Simulation summary

At the r2SCAN level, substitutional Sb in copper (Cu) in Fm-3m, No. 225 shows a relaxation volume (216-site supercell) of 11.8 Å³, a distance from the defect atom to the nearest Cu atom of 2.62 Å and a Bader charge of the Sb defect atom of 0.07 e. At the DD-r2SCAN level, Mo incorporated on the Si sublattice in 3C-silicon carbide (minimum-energy configuration at every charge state) (remark: not checked against measurements) shows a relaxation volume (charge 0) of 7.7 Å³, a slope of the formation energy with tensile biaxial strain in the (001) plane (charge 0) of -151 meV/% and a slope of the formation energy with tensile strain under uniaxial stress along [110] (charge 0) of -80 meV/%. At the PBEsol level, substitutional Sn in fcc nickel (remark: the same calculation in RPBE missed its lab check) shows a relaxation volume of 8.4 Å³, a slope of the formation energy with tensile biaxial strain in the (111) plane of -168 meV/% and a slope of the formation energy with tensile strain under uniaxial stress along [100] of -33 meV/%. At the r2SCAN level, off-center Cl_Co in cobalt monosilicide (CoSi) in P213, No. 198 shows a relaxation volume (216-site supercell) of 11.9 Å³, a distance from the defect atom to the nearest Co atom of 2.16 Å, a displacement of the Cl defect atom from the center of its site of 0.73 Å and a Bader charge of the Cl defect atom of -1.00 e. According to HSE06, a vacancy of O in ZrSiO4 in I41/amd (in its lowest form at each charge) (remark: not checked against measurements) has a relaxation volume (charge -1, Fermi level at the valence band top) of 0.3 Å³ and a relaxation volume (charge -1, Fermi level at the conduction band bottom) of -4.1 Å³. According to DD-r2SCAN, As incorporated on the N sublattice in w-aluminum nitride (minimum-energy configuration at every charge state) (remark: not checked against measurements) has a relaxation volume (charge 0) of 17.6 Å³, a slope of the formation energy with tensile biaxial strain in the (001) plane (charge 0) of -364 meV/% and a slope of the formation energy with tensile strain under uniaxial stress along [100] (charge 0) of -130 meV/%. At the HSEsol level, K incorporated on the Zn sublattice in zincite (zinc oxide) (minimum-energy configuration at every charge state) (remark: not checked against measurements) shows a relaxation volume (charge -1, Fermi level at the valence band top) of 11.5 Å³, a relaxation volume (charge -1, Fermi level at the conduction band bottom) of 9.1 Å³, a slope of the formation energy with tensile biaxial strain in the (001) plane (charge -1, Fermi level at the valence band top) of -117 meV/% and a slope of the formation energy with tensile strain under uniaxial stress along [100] (charge -1, Fermi level at the valence band top) of -32 meV/%. At the PBEsol level, Cl incorporated on the N sublattice in WC-type tantalum nitride (remark: not checked against measurements) shows a relaxation volume of 8.2 Å³, a slope of the formation energy with tensile biaxial strain in the (001) plane of -285 meV/% and a slope of the formation energy with tensile strain under uniaxial stress along [100] of -101 meV/%. According to r2SCAN, Y incorporated on the Si sublattice in quartz (silica) in P3221, No. 154 (minimum-energy configuration at every charge state) (remark: not checked against measurements) has a relaxation volume (charge -1, Fermi level at the valence band top) of 30.5 Å³, a relaxation volume (charge -1, Fermi level at the conduction band bottom) of 15.6 Å³, a slope of the formation energy with tensile biaxial strain in the (001) plane (charge -1, Fermi level at the valence band top) of -135 meV/%, a slope of the formation energy with tensile strain under uniaxial stress along [100] (charge -1, Fermi level at the valence band top, minimum over orientations) of -98 meV/% and a slope of the formation energy with tensile strain under uniaxial stress along [100] (charge -1, Fermi level at the valence band top, maximum over orientations) of 26 meV/%. According to r2SCAN, an O interstitial defect in titanium aluminide (TiAl) in P4/mmm, No. 123 (most favorable position, O surrounded by 1 Al and 4 Ti atoms) (remark: run without spin, though r2SCAN would give the crystal moments; rough, from a coarse k-mesh) has a relaxation volume of 6.0 Å³. At the r2SCAN level, Ir on Hf's site in monoclinic HfO2 in P21/c (in its lowest form at each charge) (remark: the spin is unsure; not checked against measurements) shows a relaxation volume (charge +1, Fermi level at the valence band top) of -5.1 Å³, a relaxation volume (charge +1, Fermi level at the conduction band bottom) of -4.3 Å³, a slope of the formation energy with tensile biaxial strain in the (001) plane (charge +1, Fermi level at the valence band top) of 76 meV/% and a slope of the formation energy with tensile strain under uniaxial stress along [100] (charge +1, Fermi level at the valence band top) of 42 meV/%. According to DD-r2SCAN, Hf incorporated on the La sublattice in A-lanthanum oxide (minimum-energy configuration at every charge state) (remark: not checked against measurements) has a relaxation volume (charge +1, Fermi level at the valence band top) of -2.0 Å³, a relaxation volume (charge +1, Fermi level at the conduction band bottom) of -1.5 Å³, a slope of the formation energy with tensile biaxial strain in the (001) plane (charge +1, Fermi level at the valence band top) of 176 meV/%, a slope of the formation energy with tensile strain under uniaxial stress along [100] (charge +1, Fermi level at the valence band top, minimum over orientations) of 34 meV/% and a slope of the formation energy with tensile strain under uniaxial stress along [100] (charge +1, Fermi level at the valence band top, maximum over orientations) of 34 meV/%. According to r2SCAN, Ge incorporated on the Hf sublattice in zircon-type hafnium silicate (minimum-energy configuration at every charge state) (remark: not checked against measurements) has a relaxation volume (charge 0) of -8.2 Å³, a slope of the formation energy with tensile biaxial strain in the (001) plane (charge 0) of 304 meV/%, a slope of the formation energy with tensile strain under uniaxial stress along [100] (charge 0, minimum over orientations) of 127 meV/% and a slope of the formation energy with tensile strain under uniaxial stress along [100] (charge 0, maximum over orientations) of 161 meV/%. According to r2SCAN, diffusion of interstitial C in rhodium (Rh) in Fm-3m, No. 225 (at the highest-energy saddle point for 3D diffusion, C coordinated by 4 Rh) (remark: rough, from a coarse k-mesh) has a relaxation volume of 11.2 Å³. At the r2SCAN level, interstitial Cu in C in Fd-3m (in the lowest form on its migration path) (remark: a rival form or path lies close; this method missed its lab check) shows a relaxation volume (charge 0) of 16.8 Å³. At the r2SCAN level, the vacancy–F complex (Va(O)–F(O)) in c-indium oxide (lowest-energy state along the hop path) (remark: the pair may not be bound; a rival form or path lies close; an unsure charge correction; not checked against measurements) shows a relaxation volume (charge +3, Fermi level at the valence band top) of 7.1 Å³ and a relaxation volume (charge +3, Fermi level at the conduction band bottom) of 23.3 Å³. At the r2SCAN level, substitutional Cd in tungsten (W) in Im-3m, No. 229 shows a relaxation volume (216-site supercell) of 2.7 Å³, a distance from the defect atom to the nearest W atom of 2.81 Å and a Bader charge of the Cd defect atom of -0.11 e. At the HSE06 level, Li on Zn's site next to Sn on Ga's site in InGaZnO4 in P2/m (with its cations ordered, in its lowest form at each charge) (remark: the pair may not be bound; not checked against measurements) shows a relaxation volume (charge +2, Fermi level at the valence band top) of 13.4 Å³ and a relaxation volume (charge +2, Fermi level at the conduction band bottom) of 20.8 Å³. According to HSE06, Sc incorporated on the Si sublattice in β-silicon nitride in P63/m, No. 176 (minimum-energy configuration at every charge state) (remark: not checked against measurements) has a relaxation volume (charge 0) of 12.2 Å³. At the HSE06 level, the vacancy–Ge complex (Va(O)–Ge(Zr)) in monoclinic zirconia in P21/c, No. 14 (minimum-energy configuration at every charge state) (remark: not checked against measurements) shows a relaxation volume (charge +2, Fermi level at the valence band top) of -2.2 Å³, a relaxation volume (charge +2, Fermi level at the conduction band bottom) of -3.4 Å³, a slope of the formation energy with tensile biaxial strain in the (001) plane (charge +2, Fermi level at the valence band top) of 172 meV/% and a slope of the formation energy with tensile strain under uniaxial stress along [100] (charge +2, Fermi level at the valence band top) of 79 meV/%. According to HSE06, a W interstitial defect in sapphire (alumina) (minimum-energy configuration at every charge state) (remark: not checked against measurements) has a relaxation volume (charge +1, Fermi level at the valence band top) of 19.9 Å³ and a relaxation volume (charge +1, Fermi level at the conduction band bottom) of 28.1 Å³. At the r2SCAN level, off-center N_Si in hafnium monosilicide (HfSi) in Pnma, No. 62 shows a relaxation volume (192-site supercell) of -2.3 Å³, a distance from the defect atom to the nearest Hf atom of 2.03 Å, a displacement of the N defect atom from the center of its site of 0.86 Å and a Bader charge of the N defect atom of -1.74 e. At the DD-r2SCAN level, Tc incorporated on the Ga sublattice in β-gallium oxide in C2/m, No. 12 (minimum-energy configuration at every charge state) (remark: not checked against measurements) shows a relaxation volume (charge 0) of 5.0 Å³. According to r2SCAN, Co incorporated on the Ge sublattice in rutile germanium dioxide (minimum-energy configuration at every charge state) (remark: not checked against measurements) has a relaxation volume (charge -1, Fermi level at the valence band top) of 0.3 Å³, a relaxation volume (charge -1, Fermi level at the conduction band bottom) of -7.9 Å³, a slope of the formation energy with tensile biaxial strain in the (001) plane (charge -1, Fermi level at the valence band top) of -3 meV/% and a slope of the formation energy with tensile strain under uniaxial stress along [100] (charge -1, Fermi level at the valence band top) of -1 meV/%. At the r2SCAN level, Mg on Ti's site in anatase TiO2 in I41/amd (in its lowest form at each charge) (remark: not checked against measurements) shows a relaxation volume (charge -2, Fermi level at the valence band top) of 2.6 Å³, a relaxation volume (charge -2, Fermi level at the conduction band bottom) of 3.7 Å³, a slope of the formation energy with tensile biaxial strain in the (001) plane (charge -2, Fermi level at the valence band top) of -152 meV/% and a slope of the formation energy with tensile strain under uniaxial stress along [100] (charge -2, Fermi level at the valence band top) of -62 meV/%. At the r2SCAN level, substitutional Cd in aluminum (Al) in Fm-3m, No. 225 shows a relaxation volume (216-site supercell) of 7.4 Å³ and a distance from the defect atom to the nearest Al atom of 2.88 Å. At the DD-r2SCAN level, the vacancy–B complex (Va(N)–B(Ga)) in α-gallium nitride (minimum-energy configuration at every charge state) (remark: not checked against measurements) shows a relaxation volume (charge +3, Fermi level at the valence band top) of 0.6 Å³, a relaxation volume (charge +3, Fermi level at the conduction band bottom) of 18.7 Å³, a slope of the formation energy with tensile biaxial strain in the (001) plane (charge +3, Fermi level at the valence band top) of -151 meV/%, a slope of the formation energy with tensile strain under uniaxial stress along [100] (charge +3, Fermi level at the valence band top, minimum over orientations) of -81 meV/% and a slope of the formation energy with tensile strain under uniaxial stress along [100] (charge +3, Fermi level at the valence band top, maximum over orientations) of 10 meV/%. At the DD-r2SCAN level, a Na interstitial defect in c-silicon (minimum-energy configuration at every charge state) shows a relaxation volume (charge +1, Fermi level at the valence band top) of 14.6 Å³, a relaxation volume (charge +1, Fermi level at the conduction band bottom) of 11.9 Å³, a slope of the formation energy with tensile biaxial strain in the (001) plane (charge +1, Fermi level at the valence band top) of -114 meV/% and a slope of the formation energy with tensile strain under uniaxial stress along [110] (charge +1, Fermi level at the valence band top) of -54 meV/%. At the RPBE level, Hf incorporated on the Ru sublattice in B2 ruthenium aluminide in Pm-3m, No. 221 (remark: not checked against measurements) shows a relaxation volume of 10.2 Å³, a slope of the formation energy with tensile biaxial strain in the (001) plane of -131 meV/% and a slope of the formation energy with tensile strain under uniaxial stress along [100] of -45 meV/%. At the HSE06 level, Cr incorporated on the Hf sublattice in HZO (HfZrO4) in Pc, No. 7 (ordered alloy, ground-state structure in each charge state) (remark: not checked against measurements) shows a relaxation volume (charge 0) of -2.7 Å³. At the DD-r2SCAN level, substitutional Al in alpha-germanium (minimum-energy configuration at every charge state) shows a relaxation volume (charge -1, Fermi level at the valence band top) of 2.5 Å³, a relaxation volume (charge -1, Fermi level at the conduction band bottom) of -5.2 Å³, a slope of the formation energy with tensile biaxial strain in the (001) plane (charge -1, Fermi level at the valence band top) of -15 meV/% and a slope of the formation energy with tensile strain under uniaxial stress along [110] (charge -1, Fermi level at the valence band top) of -7 meV/%. At the HSE06 level, Fe incorporated on the Si sublattice in sinoite (disilicon dinitride oxide) (minimum-energy configuration at every charge state) (remark: not checked against measurements) shows a relaxation volume (charge 0) of 4.9 Å³.